Simulation summary

With PBEsol, we obtain for SrZrO3 (perovskite) ((111) film at -2% biaxial strain, space group P21/c, pseudocubic axes a ≤ b ≤ c, single domain at 0 K and fixed strain) (remark: not checked against measurements) a minimum eigenvalue of the total (electronic + ionic) dielectric tensor of 29.6, a middle principal value of the diagonalised static permittivity tensor of 30.5 and a static dielectric constant ε_s (largest principal component) of 36.2.

Calculations on perovskite CaTiO3 with 2 La for Ca and 2 Ga for Ti in 8 formula units (one quasi-random cell, stress-free, space group Pm, pseudocubic axes a ≤ b ≤ c, single domain at 0 K and fixed strain) with r2SCAN+rVV10 with PBEsol's Born charges and ε∞ (remark: this method missed its lab check; the perovskite cell's tilts and polarity may come from its cation order; functionals disagree over twofold along one direction; the cell is polar, so this may be a frozen ferroelectric's response; r2SCAN+rVV10 overestimates undoped CaTiO3's permittivity) yield a minimum eigenvalue of the total (electronic + ionic) dielectric tensor of 76.3, a middle principal value of the diagonalised static permittivity tensor of 254 and a static dielectric constant ε_s (largest principal component) of 272.

Calculations on perovskite SrTiO3 with 7 Sr replaced by Ca in a supercell of 8 formula units (one quasi-random cell, stress-free, space group Pm, pseudocubic axes a ≤ b ≤ c, single domain at 0 K and fixed strain) with PBEsol (remark: the same calculation in r2SCAN+rVV10 missed its lab check; a very soft mode makes the permittivity uncertain along one axis; functionals disagree over twofold along one direction; functionals disagree on how polar it is; the cell is polar, so this may be a frozen ferroelectric's response; omits the quantum motion that keeps real SrTiO3 non-polar) yield a minimum eigenvalue of the total (electronic + ionic) dielectric tensor of 288, a middle principal value of the diagonalised static permittivity tensor of 520 and a static dielectric constant ε_s (largest principal component) of 790.

With r2SCAN+rVV10 with PBEsol's Born charges and ε∞, we obtain for Sn-substituted rutile TiO2 (1 Sn_Ti per 8-f.u. cell) ((110) film at -2% biaxial strain, space group C2/m, the ideal rutile cell's axes a ≤ b, single domain at 0 K and fixed strain) (remark: this method missed its lab check; undoped rutile TiO2 comes out much too soft) a minimum eigenvalue of the total (electronic + ionic) dielectric tensor of 60.0, a middle principal value of the diagonalised static permittivity tensor of 64.2 and a static dielectric constant ε_s (largest principal component) of 93.7.

Calculations on YAlO3 (perovskite) (stress-free, space group Pnma, pseudocubic axes a ≤ b ≤ c, single domain at 0 K and fixed strain) with LDA yield a minimum eigenvalue of the total (electronic + ionic) dielectric tensor of 15.5, a middle principal value of the diagonalised static permittivity tensor of 15.8 and a static dielectric constant ε_s (largest principal component) of 17.0.

Calculations on an anatase cell of 8 TiO2 units in which aluminum replaces 2 of the titanium atoms and 1 oxygen atom is missing (lowest arrangement found, (001) film at +2% biaxial strain, space group P-1, the ideal anatase cell's axes a ≤ b, single domain at 0 K and fixed strain) with LDA (remark: the same calculation in r2SCAN+rVV10 missed its lab check) yield a minimum eigenvalue of the total (electronic + ionic) dielectric tensor of 14.3, a middle principal value of the diagonalised static permittivity tensor of 19.9 and a static dielectric constant ε_s (largest principal component) of 25.1.

With r2SCAN+rVV10 with PBEsol's Born charges and ε∞, we obtain for rutile TiO2 with 2 Ga for Ti and 2 interstitial H in 8 formula units (lowest arrangement found, stress-free, space group P1, the ideal rutile cell's axes a ≤ b, single domain at 0 K and fixed strain) (remark: this method missed its lab check; undoped rutile TiO2 comes out much too soft) a minimum eigenvalue of the total (electronic + ionic) dielectric tensor of 45.4, a middle principal value of the diagonalised static permittivity tensor of 51.7 and a static dielectric constant ε_s (largest principal component) of 84.6.

Calculations on anatase TiO2:Hf (4 Hf_Ti per 8 f.u.) (one quasi-random cell, stress-free, space group P21, the ideal anatase cell's axes a ≤ b, single domain at 0 K and fixed strain) with LDA (remark: the same calculation in r2SCAN+rVV10 missed its lab check; a very soft mode makes the permittivity uncertain along one axis; the cell is polar, so this may be a frozen ferroelectric's response) yield a minimum eigenvalue of the total (electronic + ionic) dielectric tensor of 16.9, a middle principal value of the diagonalised static permittivity tensor of 108 and a static dielectric constant ε_s (largest principal component) of 125.

With LDA, we obtain for an anatase cell of 12 TiO2 units in which barium replaces 1 of the titanium atoms and 1 oxygen atom is missing (lowest arrangement found, stress-free, space group P1, the ideal anatase cell's axes a ≤ b, single domain at 0 K and fixed strain) (remark: the same calculation in r2SCAN+rVV10 missed its lab check; the anatase cell is partly reconstructed; the cell is polar, so this may be a frozen ferroelectric's response) a minimum eigenvalue of the total (electronic + ionic) dielectric tensor of 26.3, a middle principal value of the diagonalised static permittivity tensor of 39.1 and a static dielectric constant ε_s (largest principal component) of 41.1.

With PBEsol, we obtain for oxygen-deficient La-doped rutile TiO2 (2 Ti-site La and 1 O vacancy in 8 f.u.) (lowest arrangement found, (110) film at -2% biaxial strain, space group P1, the ideal rutile cell's axes a ≤ b, single domain at 0 K and fixed strain) (remark: the same calculation in r2SCAN+rVV10 missed its lab check; the rutile cell is probably only metastable; the rutile cell is partly reconstructed; for one orientation of the dopants; undoped rutile TiO2 comes out much too soft) a minimum eigenvalue of the total (electronic + ionic) dielectric tensor of 13.5, a middle principal value of the diagonalised static permittivity tensor of 28.5 and a static dielectric constant ε_s (largest principal component) of 32.0.

Calculations on a (111) superlattice of rock-salt SrO and BaO (2 and 1 cation planes in turn, stress-free, space group P-3m1, pseudocubic axes a ≤ b ≤ c, single domain at 0 K and fixed strain) with LDA (remark: not checked against measurements) yield a minimum eigenvalue of the total (electronic + ionic) dielectric tensor of 26.4, a middle principal value of the diagonalised static permittivity tensor of 28.8 and a static dielectric constant ε_s (largest principal component) of 28.8.

With LDA, we obtain for BaTiO3 (perovskite) ((111) film at -2% biaxial strain, space group R3m, pseudocubic axes a ≤ b ≤ c, single domain at 0 K and fixed strain) (remark: the same calculation in r2SCAN+rVV10 missed its lab check; functionals disagree over twofold along one direction; the cell is polar, so this may be a frozen ferroelectric's response) a minimum eigenvalue of the total (electronic + ionic) dielectric tensor of 133, a middle principal value of the diagonalised static permittivity tensor of 161 and a static dielectric constant ε_s (largest principal component) of 173.

Calculations on perovskite SrTiO3 with 6 Ti replaced by Sn in a supercell of 8 formula units (one quasi-random cell, stress-free, space group P21, pseudocubic axes a ≤ b ≤ c, single domain at 0 K and fixed strain) with r2SCAN+rVV10 with PBEsol's Born charges and ε∞ (remark: this method missed its lab check; omits the quantum motion that keeps real SrTiO3 non-polar) yield a minimum eigenvalue of the total (electronic + ionic) dielectric tensor of 20.4, a middle principal value of the diagonalised static permittivity tensor of 23.0 and a static dielectric constant ε_s (largest principal component) of 25.7.

With PBEsol, we obtain for rutile TiO2 with 1 Sn for Ti in 8 formula units ((101) film clamped to the lattice of SnO2, space group P1, the ideal rutile cell's axes, single domain at 0 K and fixed strain) (remark: the same calculation in r2SCAN+rVV10 missed its lab check; for one orientation of the dopants; the cell is polar, so this may be a frozen ferroelectric's response; undoped rutile TiO2 comes out much too soft) a minimum eigenvalue of the total (electronic + ionic) dielectric tensor of 55.3, a middle principal value of the diagonalised static permittivity tensor of 60.7 and a static dielectric constant ε_s (largest principal component) of 120.

With LDA, we obtain for (B, Ta) co-doped rutile TiO2 with 1 B and 1 Ta on Ti sites in 8 formula units (lowest arrangement found, stress-free, space group P1, the ideal rutile cell's axes a ≤ b, single domain at 0 K and fixed strain) (remark: the same calculation in r2SCAN+rVV10 missed its lab check; the cell is polar, so this may be a frozen ferroelectric's response; undoped rutile TiO2 comes out much too soft) a minimum eigenvalue of the total (electronic + ionic) dielectric tensor of 58.0, a middle principal value of the diagonalised static permittivity tensor of 67.5 and a static dielectric constant ε_s (largest principal component) of 156.

Calculations on rutile-structured TiO2 with Al-for-Ti and F-for-O substitutions (1 and 1, respectively, per 8-f.u. supercell) (lowest arrangement found, stress-free, space group Cm, the ideal rutile cell's axes a ≤ b, single domain at 0 K and fixed strain) with r2SCAN+rVV10 with PBEsol's Born charges and ε∞ (remark: this method missed its lab check; undoped rutile TiO2 comes out much too soft) yield a minimum eigenvalue of the total (electronic + ionic) dielectric tensor of 71.0, a middle principal value of the diagonalised static permittivity tensor of 79.6 and a static dielectric constant ε_s (largest principal component) of 121.

With PBEsol, we obtain for SrTiO3 (perovskite) ((110) film at -3% biaxial strain, space group Imm2, pseudocubic axes a ≤ b, single domain at 0 K and fixed strain) (remark: the same calculation in r2SCAN+rVV10 missed its lab check; functionals disagree on whether it's polar; the cell is polar, so this may be a frozen ferroelectric's response; omits the quantum motion that keeps real SrTiO3 non-polar) a minimum eigenvalue of the total (electronic + ionic) dielectric tensor of 82.5, a middle principal value of the diagonalised static permittivity tensor of 248 and a static dielectric constant ε_s (largest principal component) of 292.

Calculations on oxygen-deficient Ga-doped rutile TiO2 (2 Ti-site Ga and 1 O vacancy in 8 f.u.) (lowest arrangement found, (001) film at 0% biaxial strain, space group Cm, the ideal rutile cell's axes a ≤ b, single domain at 0 K and fixed strain) with r2SCAN+rVV10 with PBEsol's Born charges and ε∞ (remark: this method missed its lab check; functionals disagree on whether it's polar; undoped rutile TiO2 comes out much too soft) yield a minimum eigenvalue of the total (electronic + ionic) dielectric tensor of 53.0, a middle principal value of the diagonalised static permittivity tensor of 85.8 and a static dielectric constant ε_s (largest principal component) of 510.

With r2SCAN+rVV10 with PBEsol's Born charges and ε∞, we obtain for anatase TiO2 with 1 Ca for Ti and 2 interstitial H in 16 formula units (lowest arrangement found, stress-free, space group C2, the ideal anatase cell's axes a ≤ b, single domain at 0 K and fixed strain) (remark: this method missed its lab check) a minimum eigenvalue of the total (electronic + ionic) dielectric tensor of 27.6, a middle principal value of the diagonalised static permittivity tensor of 47.7 and a static dielectric constant ε_s (largest principal component) of 53.2.

Calculations on B1 MgO with 8 substitutional Be on the Mg sublattice per 16-formula-unit supercell (lowest arrangement found, stress-free, space group P1, pseudocubic axes a ≤ b ≤ c, single domain at 0 K and fixed strain) with PBEsol (remark: the same calculation in r2SCAN+rVV10 missed its lab check; the rock-salt cell is probably only metastable; the rock-salt cell is far from its ideal form; r2SCAN+rVV10 misses the rise in permittivity seen in real (Be,Mg)O films) yield a minimum eigenvalue of the total (electronic + ionic) dielectric tensor of 8.69, a middle principal value of the diagonalised static permittivity tensor of 9.63 and a static dielectric constant ε_s (largest principal component) of 10.5.

With r2SCAN+rVV10 with PBEsol's Born charges and ε∞, we obtain for oxygen-deficient Al-doped rutile TiO2 (2 Ti-site Al and 1 O vacancy in 16 f.u.) (lowest arrangement found, (101) film strained 50% of the way to the lattice of MoO2, space group P1, the ideal rutile cell's axes, single domain at 0 K and fixed strain) (remark: this method missed its lab check; the rutile cell can't hold a distortion that may lower it; for one orientation of the dopants; the cell is polar, so this may be a frozen ferroelectric's response; undoped rutile TiO2 comes out much too soft) a minimum eigenvalue of the total (electronic + ionic) dielectric tensor of 75.0, a middle principal value of the diagonalised static permittivity tensor of 81.4 and a static dielectric constant ε_s (largest principal component) of 215.

With PBEsol, we obtain for a rutile TiO2/ZrO2 (001) superlattice (5 and 1 cation planes in turn, stress-free, space group Cmcm, the ideal rutile cell's axes a ≤ b, single domain at 0 K and fixed strain) (remark: the same calculation in r2SCAN+rVV10 missed its lab check; the rutile cell can't hold a distortion that may lower it; a very soft mode makes the permittivity uncertain normal to the layers; functionals disagree over twofold along one direction; undoped rutile TiO2 comes out much too soft) a minimum eigenvalue of the total (electronic + ionic) dielectric tensor of 55.5, a middle principal value of the diagonalised static permittivity tensor of 165 and a static dielectric constant ε_s (largest principal component) of 1590.

With LDA, we obtain for rutile TiO2 with 1 Mg for Ti and 1 O vacancy in 8 formula units (lowest arrangement found, (110) film at 0% biaxial strain, space group Cm, the ideal rutile cell's axes a ≤ b, single domain at 0 K and fixed strain) (remark: the same calculation in r2SCAN+rVV10 missed its lab check; for one orientation of the dopants; the cell is polar, so this may be a frozen ferroelectric's response; undoped rutile TiO2 comes out much too soft) a minimum eigenvalue of the total (electronic + ionic) dielectric tensor of 60.9, a middle principal value of the diagonalised static permittivity tensor of 62.4 and a static dielectric constant ε_s (largest principal component) of 88.2.

With LDA, we obtain for rutile TiO2 ((110) film strained 25% of the way to the lattice of WO2, space group Imma, the ideal rutile cell's axes a ≤ b, single domain at 0 K and fixed strain) (remark: the same calculation in r2SCAN+rVV10 missed its lab check; undoped rutile TiO2 comes out much too soft) a minimum eigenvalue of the total (electronic + ionic) dielectric tensor of 116, a middle principal value of the diagonalised static permittivity tensor of 164 and a static dielectric constant ε_s (largest principal component) of 250.